compound	symmetry	case	theory	remark	diffusion barrier [eV]
beta-silicon nitride	P63/m	diffusion of the P_N-V_N complex, path: the lowest for long-range travel along one line, charge +1	PBEsol	not checked against measurements	4.47